First-principles data

compound & symmetry & case & method & result \\
\hline
TiHfU$_{2}$Cs$_{2}$Te$_{10}$ & P2/m, No. 10 & - & MVS & density of states within about 0.4 eV of the Fermi energy 0.422 states/eV per atom; degree of spin polarisation around E$_{F}$ 33.77 %; maximum spin magnetic moment on a single atom 2.496 Bohr magnetons \\
ZnO2 & Fm-3m & - & LDA & density of states within about 0.4 eV of the Fermi energy 1.087 states/eV per atom \\
Ag$_{8}$Pd & I4/mmm, No. 139 & - & LDA & density of states within about 0.4 eV of the Fermi energy 0.244 states/eV per atom \\
AgAu$_{5}$ & P4/mmm, No. 123 & neutral C in an interstitial position ($\mathrm{C_{i}}$), 24-atom host supercell & r2SCAN+SOC & density of states within about 0.4 eV of the Fermi energy 0.313 states/eV per atom \\
PtZrGe & Pnma, No. 62 & - & WC & density of states within about 0.4 eV of the Fermi energy 0.293 states/eV per atom \\
CoBaO$_{3}$ & R$\bar{3}$m, No. 166 & Ir atom occupying a Co lattice site ($\mathrm{Ir_{Co}}$) (site 1 of 2), substitution level 1/6 & PBEsol & density of states within about 0.4 eV of the Fermi energy 0.563 states/eV per atom; degree of spin polarisation around E$_{F}$ -53.08 %; M$_{tot}$ per cell 10.01 Bohr magnetons; maximum spin magnetic moment on a single atom 2.353 Bohr magnetons \\
MoTa$_{3}$S$_{6}$Se$_{2}$ & Imm2, No. 44 & neutral Ta vacancy ($\mathrm{V_{Ta}}$) (next to 4 S and 2 Se), 24-atom host supercell & SOGGA & density of states within about 0.4 eV of the Fermi energy 0.611 states/eV per atom \\
ScTe & P6$_{3}$/mmc, No. 194 & - & HSE06 & density of states within about 0.4 eV of the Fermi energy 0.491 states/eV per atom \\
Al$_{10}$MoW & P312, No. 149 & Cd atom occupying an Al lattice site ($\mathrm{Cd_{Al}}$) (site 1 of 5), substitution level 1/30 & HSE06 & density of states within about 0.4 eV of the Fermi energy 0.147 states/eV per atom \\
Rh$_{2}$MoZr$_{3}$ & P$\bar{3}$m1, No. 164 & - & vdW-DF-cx & density of states within about 0.4 eV of the Fermi energy 0.604 states/eV per atom \\
AlTiN$_{2}$ & I$\bar{4}$2d, No. 122 & neutral Ti on the Al site ($\mathrm{Ti_{Al}}$), 32-atom host supercell & PBEsol & density of states within about 0.4 eV of the Fermi energy 0.469 states/eV per atom \\
3R-TiLiS$_{2}$ & - & Br atom occupying a S lattice site ($\mathrm{Br_{S}}$), 12.5% Br doping & LDA & density of states within about 0.4 eV of the Fermi energy 0.569 states/eV per atom \\
SnZr$_{3}$Te$_{8}$ & P6$_{3}$mc, No. 186 & neutral Ar in an interstitial position ($\mathrm{Ar_{i}}$), 24-atom host supercell & LAK & density of states within about 0.4 eV of the Fermi energy 0.350 states/eV per atom \\
TaSi2 & P3112 & V substituting for Ta, 1 in 9 & PBEsol & density of states within about 0.4 eV of the Fermi energy 0.323 states/eV per atom \\
Nb4AlC3 & P63/mmc & Cd substituting for Al, 25% Cd & HSE06 & density of states within about 0.4 eV of the Fermi energy 0.229 states/eV per atom \\
WPd3Cu2 & P4/mmm & Ti substituting for W, 1 in 4 & HSE06 & density of states within about 0.4 eV of the Fermi energy 0.430 states/eV per atom \\
Sn$_{3}$Ti$_{2}$SSe$_{9}$ & P1, No. 1 & Br atom occupying a Se lattice site ($\mathrm{Br_{Se}}$) (site 6 of 9), substitution level 1/18 & LDA & density of states within about 0.4 eV of the Fermi energy 0.335 states/eV per atom \\
Al$_{3}$PdZr$_{2}$ & R$\bar{3}$m, No. 166 & - & optPBE-vdW & density of states within about 0.4 eV of the Fermi energy 0.888 states/eV per atom \\
Nb$_{5}$Te$_{4}$ & I4/m, No. 87 & La atom occupying a Nb lattice site ($\mathrm{La_{Nb}}$) (12-fold site), substitution level 1/15 & EV93 & density of states within about 0.4 eV of the Fermi energy 0.684 states/eV per atom \\
InAuSb & P3m1, No. 156 & neutral In vacancy ($\mathrm{V_{In}}$), 27-atom host supercell & mBEEF & density of states within about 0.4 eV of the Fermi energy 0.490 states/eV per atom \\
Ni$_{2}$Y$_{5}$Te & Fmmm, No. 69 & Br atom occupying a Te lattice site ($\mathrm{Br_{Te}}$), substitution level 1/4 & vdW-DF-cx & density of states within about 0.4 eV of the Fermi energy 0.999 states/eV per atom \\
Co$_{3}$YLa$_{7}$ & P3, No. 143 & neutral Y on the La site ($\mathrm{Y_{La}}$) (site 3 of 3), 33-atom host supercell & mBEEF & density of states within about 0.4 eV of the Fermi energy 1.098 states/eV per atom \\
Al$_{4}$TaTi & I$\bar{4}$m2, No. 119 & neutral N in an interstitial position ($\mathrm{N_{i}}$), 24-atom host supercell & LDA & density of states within about 0.4 eV of the Fermi energy 0.523 states/eV per atom \\
Mo$_{2}$W$_{3}$Nb$_{3}$ & Immm, No. 71 & - & r2SCAN & density of states within about 0.4 eV of the Fermi energy 0.500 states/eV per atom \\
YSi$_{3}$ & I4/mmm, No. 139 & Lu atom occupying an Y lattice site ($\mathrm{Lu_{Y}}$) (17-fold site), substitution level 1/8 & v2-sregTM & density of states within about 0.4 eV of the Fermi energy 0.358 states/eV per atom \\
InB$_{4}$Sb$_{5}$ & Cm, No. 8 & neutral Sb vacancy ($\mathrm{V_{Sb}}$) (next to 2 B), 30-atom host supercell & rMS-RPBEl & density of states within about 0.4 eV of the Fermi energy 0.136 states/eV per atom \\
Ni$_{2}$LaMgSi$_{2}$ & P$\bar{3}$m1, No. 164 & neutral Mg on the La site ($\mathrm{Mg_{La}}$), 24-atom host supercell & LDA & density of states within about 0.4 eV of the Fermi energy 0.539 states/eV per atom \\
SrLa5In6 & Immm & - & HSE06 & density of states within about 0.4 eV of the Fermi energy 0.502 states/eV per atom \\
Al$_{8}$C$_{3}$N$_{4}$ & R$\bar{3}$m, No. 166 & B atom occupying a C lattice site ($\mathrm{B_{C}}$) (6-fold site), 11.1% B doping & PBEsol & density of states within about 0.4 eV of the Fermi energy 0.074 states/eV per atom \\
W$_{9}$V$_{2}$Nb & Immm, No. 71 & - & PBEsol & density of states within about 0.4 eV of the Fermi energy 0.447 states/eV per atom; G$_{VRH}$ 129.9 GPa; polycrystalline Young's modulus (Hill) 339.4 GPa; Poisson's ratio (Voigt–Reuss–Hill average) 0.306; isotropic aggregate V$_{P}$ 5.280 km/s; transverse elastic wave velocity in the polycrystal 2.792 km/s \\
Co$_{3}$AlMo$_{2}$Ti$_{6}$ & Cmmm, No. 65 & - & r2SCAN & density of states within about 0.4 eV of the Fermi energy 0.726 states/eV per atom; degree of spin polarisation around E$_{F}$ 12.71 %; maximum spin magnetic moment on a single atom 1.308 Bohr magnetons; Ti$_{3}$MoAl$_{2}$–Ti$_{3}$MoCo$_{2}$ mixing energy (Cmmm endmembers as reference) 46.37 meV atom⁻¹ \\
W$_{2}$V$_{2}$TaSi$_{10}$ & I4/mmm, No. 139 & Ge atom occupying a Si lattice site ($\mathrm{Ge_{Si}}$) (next to 5 Si, 4 V and 1 W), 5% Ge doping & PBEsol & density of states within about 0.4 eV of the Fermi energy 0.287 states/eV per atom \\